{"compound": "ordered CsI2.5Cl0.5", "space_group": "R-3m", "method": "GGA-PBEsol", "mean electronic dielectric constant ε_∞": 4.830, "long-wavelength index of refraction (isotropic average)": 2.198}
{"compound": "CsKPdCl4", "space_group": "Pmmm", "system": "-1.5% biaxial strain in the (001) plane", "method": "BEEF-vdW", "atomic volume [Å^3/atom]": 35}
{"compound": "sulvanite-type Cu3TaTe4", "method": "CAM-B3LYP", "computed minimum direct band gap [eV]": 4.768}
{"compound": "TaSnSe4", "space_group": "P2/m", "method": "HISS", "density of states within about 0.4 eV of the Fermi energy [states/eV per atom]": 0.285}
{"compound": "CdIn2SnO6", "space_group": "R-3", "method": "GGA-PBEsol", "bulk modulus K [GPa]": 133}
{"compound": "BaPtAlIn", "space_group": "Cm", "method": "HSE", "remark": "doubtful", "density of states within about 0.4 eV of the Fermi energy [states/eV per atom]": 0.505}
{"compound": "FeCu2Ga4", "space_group": "I4/mmm", "system": "-3% biaxial strain in the (100) plane, other dimensions held", "method": "r²SCAN", "density of states within about 0.2 eV of the Fermi energy [states/eV per atom]": 0.446, "ΔE vs. the undeformed cell [meV/atom]": 26.27, "mean in-plane stress σ_∥ (positive = tensile) [GPa]": -10.96}
{"compound": "monoclinic Ga2S3", "method": "HSE", "computed minimum direct band gap [eV]": 2.992, "experiment": "optical gap 3.44 eV (α, monoclinic)"}